Simulation summary

PBE+D3(BJ) gives BiSbS3 (space group Cm) a density of 5.856 g/cm^3, a mean nearest-neighbour distance of 2.570 angstrom, an a of 14.24 angstrom, a lattice parameter b of 3.848 angstrom, a lattice parameter c of 8.860 angstrom and an angle between the a and c axes of the conventional cell of 94.12 °.
GGA-PBEsol predicts that AgMn (space group R-3m) (remark: not the ground state) has a density of 8.748 g/cm^3, a mean nearest-neighbour distance of 2.783 angstrom, an a of 2.808 angstrom, a lattice parameter c of 13.57 angstrom and a mean Ag-site bond distance (CN = 12) of 2.796 angstrom.
GGA-PBE gives NaBa2LaTi4O12 (space group P4/mmm) a density of 5.475 g/cm^3, a mean nearest-neighbour distance of 2.128 angstrom, an a of 5.605 angstrom, a lattice parameter c of 7.918 angstrom and an average Ba-site bond length (first coordination sphere) of 2.998 angstrom.
GGA-PBEsol predicts that Heusler FeCo2In (space group Fm-3m) (+1.5% biaxial strain in the (001) plane) has a density of 9.316 g/cm^3, a mean nearest-neighbour distance of 2.557 angstrom, a minimum first-shell distance around In of 2.557 angstrom, a longest In–X distance (X = first-shell neighbor) of 2.557 angstrom and a strain perpendicular to the (001) plane of -1.905 %.
r2SCAN+rVV10 predicts that SnGeTe2 (space group P4mm) has a density of 6.072 g/cm^3, a mean nearest-neighbour distance of 2.936 angstrom, an a of 5.317 angstrom, a lattice parameter c of 4.319 angstrom and a mean Te-site bond distance (CN = 4) of 2.976 angstrom.
GGA-PBEsol predicts that ZrSi3O8 (space group C2/m) has a density of 4.656 g/cm^3, a mean nearest-neighbour distance of 1.815 angstrom, an a of 8.587 angstrom, a lattice parameter b of 5.771 angstrom, a lattice parameter c of 4.372 angstrom and an angle between the a and c axes of the conventional cell of 92.52 °.
r²SCAN predicts that AlZn3PAs2 (space group P-6m2) has a density of 4.901 g/cm^3, a mean nearest-neighbour distance of 2.447 angstrom, an a of 3.892 angstrom, a lattice parameter c of 10.44 angstrom and a mean Al-site bond distance (CN = 6) of 2.780 angstrom.
GGA-PBE predicts that Heusler InNi2Mg (space group Fm-3m) (-0.75% biaxial strain in the (001) plane) has a density of 7.216 g/cm^3, a mean nearest-neighbour distance of 2.677 angstrom, a minimum first-shell distance around In of 2.677 angstrom, a longest In–X distance (X = first-shell neighbor) of 2.677 angstrom and a strain perpendicular to the (001) plane of 1.160 %.
PBE+D3(BJ) gives ReVS2Se2 (space group P3m1) a density of 7.251 g/cm^3, a mean nearest-neighbour distance of 2.404 angstrom, an a of 3.203 angstrom, a lattice parameter c of 11.83 angstrom and a mean V-site bond distance (CN = 6) of 2.397 angstrom.
GGA-PBE predicts that TaSi4C5 (space group R3m) has a density of 5.210 g/cm^3, a mean nearest-neighbour distance of 1.922 angstrom, an a of 3.139 angstrom, a lattice parameter c of 39.59 angstrom and a mean Ta-site bond distance (CN = 4) of 2.078 angstrom.
GGA-PBEsol gives ordered In0.5Ga0.5N (space group P4/mmm) a density of 7.897 g/cm^3, a mean nearest-neighbour distance of 2.233 angstrom, an a of 3.163 angstrom, a lattice parameter c of 4.466 angstrom and a mean In-site bond distance (CN = 6) of 2.236 angstrom.
GGA-PBEsol predicts that Hf2CoRu3Si4 (space group C222) has a density of 9.387 g/cm^3, a mean nearest-neighbour distance of 2.430 angstrom, an a of 5.598 angstrom, a lattice parameter b of 9.387 angstrom, a lattice parameter c of 5.599 angstrom and a mean Ru-site bond distance (CN = 4) of 2.323 angstrom.
GGA-PBEsol gives Ag2GaAlO4 (space group P-3m1) a density of 6.817 g/cm^3, a mean nearest-neighbour distance of 1.992 angstrom, an a of 2.934 angstrom, a lattice parameter c of 12.30 angstrom and a mean Ag-site bond distance (CN = 2) of 2.089 angstrom.
GGA-PBEsol gives ScAgS2 (space group R3m) a density of 4.496 g/cm^3, a mean nearest-neighbour distance of 2.480 angstrom, an a of 3.701 angstrom, a lattice parameter c of 20.27 angstrom and a mean Sc-site bond distance (CN = 6) of 2.571 angstrom.
GGA-PBEsol predicts that Hg4SSe3 (space group Cm) has a density of 7.888 g/cm^3, a mean nearest-neighbour distance of 2.610 angstrom, a lattice parameter b of 4.305 angstrom, a lattice parameter c of 7.449 angstrom, an angle between the a and c axes of the conventional cell of 117.9 ° and a mean Hg-site bond distance (CN = 4) of 2.637 angstrom.
GGA-PBEsol predicts that cubic GaMo4Se8 (+1.2% biaxial strain in the (110) plane) has a density of 6.881 g/cm^3, a mean nearest-neighbour distance of 2.442 angstrom, a minimum first-shell distance around Mo of 2.449 angstrom, a longest Mo–X distance (X = first-shell neighbor) of 2.938 angstrom and a strain perpendicular to the (110) plane of -1.281 %.
GGA-PBE predicts that Mg2ZrGeO6 (space group R3) has a density of 4.721 g/cm^3, a mean nearest-neighbour distance of 1.971 angstrom, an a of 5.203 angstrom, a lattice parameter c of 13.89 angstrom and a mean Zr-site bond distance (CN = 6) of 2.130 angstrom.
GGA-PBEsol predicts that SnHfSr2O6 (space group I4/m) has a density of 7.051 g/cm^3, a mean nearest-neighbour distance of 2.164 angstrom, an a of 5.703 angstrom and a lattice parameter c of 8.232 angstrom.
PBE+D3(BJ) gives ordered PtS0.5Se1.5 (space group P3m1) a density of 9.556 g/cm^3, a mean nearest-neighbour distance of 2.489 angstrom, an a of 3.723 angstrom and a lattice parameter c of 19.09 angstrom.
r²SCAN gives SnCd3Te4 (space group P4/mmm) a density of 6.893 g/cm^3, a mean nearest-neighbour distance of 3.031 angstrom, an a of 4.362 angstrom, a lattice parameter c of 12.23 angstrom and a mean Cd-site bond distance (CN = 6) of 3.071 angstrom.
GGA-PBE predicts that Al2InBAs4 (space group P3m1) has a density of 4.415 g/cm^3, a mean nearest-neighbour distance of 2.371 angstrom, an a of 3.958 angstrom, a lattice parameter c of 13.29 angstrom and an average As-site bond length (first coordination sphere) of 2.434 angstrom.
In the lab, Sn3N4 (γ, spinel, Fd-3m) shows a density of 7.42 g/cm³. GGA-PBE predicts that beta-Sn3N4 has a density of 5.698 g/cm^3, a mean nearest-neighbour distance of 2.051 angstrom, an a of 8.939 angstrom, a lattice parameter c of 3.471 angstrom and a minimum nearest-neighbour distance for Sn of 2.048 angstrom.
rev-vdW-DF2 gives Ti2Si3C3Sn2 (space group R3m) a density of 4.783 g/cm^3, a mean nearest-neighbour distance of 2.098 angstrom, an a of 3.176 angstrom, a lattice parameter c of 54.07 angstrom and an average Ti-site bond length (first coordination sphere) of 2.660 angstrom.
GGA-PBE predicts that Zr3NbSi4 (space group Pmmm) has a density of 5.651 g/cm^3, a mean nearest-neighbour distance of 2.693 angstrom, an a of 3.839 angstrom, a lattice parameter b of 4.806 angstrom, a lattice parameter c of 7.628 angstrom and a mean Zr-site bond distance (CN = 12) of 2.955 angstrom.